Crystal, Functional, Shortest bond from adsorbate C to surface Ir [Å], Longest C-C bond length within the adsorbate [Å], C-H bond length within the adsorbate [Å]
CH3CHCHC adsorbed on the Ir(100) surface, rev-vdW-DF2, 1.97, 1.50, 1.10